First-principles data

When the reaction O-H* + InMe3 → O-InMe2* + CH4 (first ligand exchange) on hydroxylated wurtzite ZnO(10-10), with 3.0 terminal OH, 3.0 bridging OH and 3.0 H2O per nm² (1.34 nm² cell) is calculated with r²SCAN+rVV10, the Bader partial charge of the reacting hydrogen atom at the transition state is 0.45 e, the Bader partial charge of the reacting indium atom at the transition state is 1.40 e and the Bader partial charge of the reacting carbon atom at the transition state is -0.45 e.
We ran HSE06 on r²SCAN geometries on an O atom (bonded to 2 In and 2 Zn; 2.92 Å from the defect) at an O vacancy holding one H (charge +1; as H on metal; the missing O was bonded to 2 In and 2 Zn; nearest metals Zn at 2.0 Å, In at 2.1 Å, Zn at 2.1 Å, In at 2.5 Å and Zn at 2.9 Å) in a-In-Zn-O (cation ratio In:Zn = 1:2) (remark: such values missed their lab check; a learned potential made the glass) and found that its ¹⁷O QCC (C_Q) is 3.25 MHz.
When the reaction Ba(Me2amd)2* → Ba vacancy + Ba(Me2amd)2(g) (Me2amd = N,N'-dimethylacetamidinate) at a top Ba atom (originally bonded to 7 F) on BaF2 (111) (1.48 nm² slab cell) is calculated with r²SCAN+rVV10 (remark: not checked against measurements), the etch product desorption energy is 4.91 eV.
When substitutional B at the Σ5 (310)[001] symmetric tilt grain boundary in diamond-structure Si (substituting on the most open Si site, charge -1, one solute atom per 0.94 nm²) is calculated with r²SCAN (remark: not checked against measurements; no finite-size charge correction), the segregation energy relative to a substitutional site in bulk Si (negative = favorable segregation) is 0.22 eV.
We ran LAK with a full core hole on r²SCAN geometries on a hydroxyl's O at interstitial H (charge +1) in a-In-Ga-O (cation ratio In:Ga = 3:1) (remark: such values missed their lab check; a learned potential made the glass; some sites aren't minima in HSE06; some sites include a lasting rearrangement of the glass) and found that its site-to-site variation in the centroid shift of the oxygen K-edge absorption spectrum (1σ, 33 sites) is 0.22 eV, its change in centroid energy of an atom's O K-edge absorption on introducing the defect, averaged over the 9 sites with a first coordination shell of 2 In and 1 Ga is 0.93 eV, its shift of the O K-edge absorption centroid relative to the same atom without the defect, mean over the 17 sites bonded to 3 In is 1.05 eV and its change in centroid energy of an atom's O K-edge absorption on introducing the defect, averaged over the 3 sites with a first coordination shell of 1 In and 1 Ga is 0.85 eV.
We ran r²SCAN on HSE06 geometries on Fe on Ge's site in rutile GeO2 (space group P42/mnm) (charge -1, spin 5/2, about D2h symmetry, nucleus: Ge with 6 O at 1.85 to 1.93 Å, 3.42 Å from the atom with the most spin, mean of 4 alike) (remark: the isotropic part lacks core polarization) and found that its ⁷³Ge Fermi contact hyperfine interaction is -0.98 MHz and its ⁷³Ge anisotropic hf coupling A_aniso (A∥ = A_iso + 2A_aniso) is -0.09 MHz.
When the CH2OH adsorbate on Mo(321) precovered with acetylacetonate (acac) at an areal density of 1.8 nm⁻² (1.67 nm² cell, acac: acetylacetonate) is calculated with RPBE//rev-vdW-DF2 (remark: the same calculation in rev-vdW-DF2 missed its lab check on clean surfaces; the layer has a lower arrangement that the search missed; the clean surface's cell may differ in width), the ΔE_ads relative to the clean surface (positive = weaker adsorption) is 0.18 eV.
When Mo_i in tetragonal zinc orthostannate (space group P4_122, No. 91) (best-case growth conditions for incorporation, μ_Mo = -0.86 eV with the elemental standard state as zero) is calculated with r²SCAN with HSE06 band edges (remark: a lower state may be missing; the guest may have taken a host atom's site; an unsure finite-size correction; not checked against measurements), the defect formation energy ΔHD,q (q = +4, EF = EV) is -6.58 eV, the defect formation energy ΔHD,q (q = +3, EF = EV) is -4.76 eV and the ΔHf (EF = E_VBM + Eg/2) is -0.04 eV.
When a Ge dangling bond (backed by two Si and one Ge) with N in place of the Ge near the interface of SiO2 on relaxed Si0.5Ge0.5(001) (1.4 Å from interface 1 on the Si0.5Ge0.5 side) is calculated with HISS (remark: one site in one model; not checked against measurements), the passivation reaction energy (negative if exothermic) exchanging atoms with N2 molecules and Ge (Fermi level at mid-gap of Si0.5Ge0.5) is -0.53 eV.
We ran r²SCAN on InSb:Sn (F-43m, N_Sn = 4.5×10²⁰ cm⁻³, 3.12% of In sites) (neutral dopant in a periodic supercell, lattice parameters fixed at undoped r2SCAN+rVV10 values, -43m site symmetry) (remark: not checked against measurements) and found that its average Sn nearest-neighbor distance is 2.853 angstrom, its off-centre displacement of tin is 0.00 angstrom and its average first-shell distance around the replaced atom in the undoped lattice is 2.824 angstrom.
When an O atom (bonded to 3 In and 1 Ga; 3.69 Å from the defect) at interstitial H (charge +1; as a hydroxyl; nearest metals Zn at 2.5 Å, In at 2.5 Å, Ga at 2.7 Å, In at 2.7 Å and In at 2.9 Å) in amorphous InGaZnO_x (In/Ga/Zn molar ratio 2/1/1) is calculated with LAK on r²SCAN geometries (remark: such values missed their lab check; a learned potential made the glass; includes a lasting rearrangement of the glass), the ¹⁷O QCC (C_Q) is 1.87 MHz.
When a C dangling bond (backed by three Si) with added OH near the interface of Al2O3 on 4H-SiC(0001) (1.0 Å into the 4H-SiC from its (000-1) carbon-face interface with Al2O3 (interface 2)) is calculated with r²SCAN (remark: one site in one model; shallow levels aren't counted; a lower structure may be missing; includes a wider rearrangement of the stack; involves a charge that breaks a bond of the interface's own; the carrier is trapped on other atoms nearby; its depth differs with its charge), the trap charge state in equilibrium with EF at Ev of 4H-SiC is 0.00 e and the q(EF = EC), 4H-SiC is -2 e.
When the V_Al–Si_Al complex in aluminum nitride (total magnetic moment 3 μB for q = +1 and 2 μB for q = 0) is calculated with r²SCAN (remark: the spin is unsure; such values missed their lab check), the FWHM at 0 K of the luminescence from electron capture by a centre of charge +1 is 0.44 eV.
When anatase TiO2 (I41/amd) with Sb on 1.56% of the Ti sites (4.6×10²⁰ cm⁻³) (periodic array of neutral dopants, at the undoped r2SCAN lattice, no spin-orbit coupling) is calculated with TASK on r²SCAN geometries (remark: not checked against measurements), the doped-to-undoped band velocity ratio at the Fermi surface, corrected for supercell band folding is 0.98, the spectral weight of the unfolded band at the Fermi surface is 97 %, the antimony admixture in the band at the Fermi energy is 0.0 % and the pre-doping band weight on the replaced atom at EF is 1.5 %.
We ran LAK with a full core hole on r²SCAN geometries on the O atom (of those within 4 Å) whose 1s level changes most at an O vacancy (charge +2) in amorphous InGaZnO4 of low density (5.24 g/cm³) (remark: such values missed their lab check; a learned potential made the glass; some sites aren't minima in HSE06; most sites include a lasting rearrangement of the glass) and found that its mean O K-edge absorption onset over the 3 sites bonded to 2 In, 1 Ga and 1 Zn (cross-section threshold 0.25 Mb, 1 eV broadening, calibrated to the measured ZnO peak) is 531.28 eV, its O K-edge XANES onset at 0.25 Mb (mean of the 4 sites with 2 In and 1 Zn nearest neighbours, broadened by 1 eV, energy scale aligned to the measured ZnO peak) is 531.05 eV, its O K-edge XANES onset at 0.25 Mb (mean of the 3 sites with 2 In and 2 Zn nearest neighbours, broadened by 1 eV, energy scale aligned to the measured ZnO peak) is 531.48 eV, its mean O K-edge absorption onset over the 5 sites bonded to 1 In, 1 Ga and 1 Zn (cross-section threshold 0.25 Mb, 1 eV broadening, calibrated to the measured ZnO peak) is 531.32 eV, its site-averaged O K-edge XANES centroid (35 sites, range 528–548 eV, broadening 1 eV, aligned to the experimental ZnO peak) is 538.42 eV and its centroid energy Ec of the O K-edge X-ray absorption spectrum (integration window 528–548 eV, 1 eV broadening, measured ZnO peak as energy calibrant, smallest value for 35 sites) is 537.71 eV.
When N diffusion along the coincidence interface of Rh(111) with N-terminated wurtzite AlN(000-1) (matched at 4:3 surface cells, rotated by 30°, AlN strained by -0.1% and -0.1%) is calculated with RPBE (remark: the same calculation in r2SCAN missed its lab check; an idealized interface), the barrier to interstitial diffusion of N along [-101] is 0.95 eV and the barrier to interstitial diffusion of N along [1-21] is 0.95 eV.